Calculated properties

[DFT-r2SCAN] FeIr2Rh (I4/mmm): mean atomic volume = 13.7 A^3/atom
[HISS] Mn3Fe4 (C2/m), (110) surface, 7.6 Å film: theoretical band gap = 0.00 eV
[DFT-r2SCAN] Ti7TaC4 (R3m), neutral vacancy on the carbon sublattice (next to 6 Ti), periodic cell with 24 atoms: mean outward displacement of first-shell atoms from the defect site = 0.029 angstrom, greatest distance moved by any host atom = 0.083 angstrom
[mTASK] Sc4ZrPd5(110) (P4/mmm), 9.1 Å thick film: density of states within about 0.2 eV of the Fermi energy = 0.590 states/eV per atom
[SevenNet-l3i5 (machine-learned potential)] Ca2BiF(100) (P21/c), 8.8 Å thick film: γ_surf = 0.37 J m-2
[DFT-r2SCAN] CaAg2Se2(11-20) (P-3m1), 8.6 Å thick film: electron affinity = 3.62 eV
[MN15-L] Ti3Nb2W2N7 (P3m1): density of states within about 0.4 eV of the Fermi energy = 0.347 states/eV per atom
[OFR2] Pt3Pd2Zn4(11-20) (P-3m1), 4.3 Å thick film (remark: doubtful: it includes the strain energy of another functional's geometry): γ_surf = 1.49 J m-2
[HSEsol] TiWN2(11-20) (P3m1), 4.6 Å thick film (remark: doubtful): electron affinity = 3.41 eV
[DFT-PBEsol] LaYMg5Cd (P4/mmm): ΔH_f = -0.13 eV atom⁻¹
[SCAN] WFe4Al (F-43m), neutral Al-on-W antisite, 24-atom cell, from the pure elements (remark: doubtful: it includes the strain energy of another functional's geometry): defect formation enthalpy ΔH_f = -1.07 eV
[DFT-PBEsol] ScTaO4 (scandium orthotantalate) (P21): lowest ω_opt(Γ) (< 0 if imaginary) = 122.4 cm^-1, average electronic part of the relative permittivity = 5.623, long-wavelength refractive index n_∞ averaged over polarisation directions = 2.371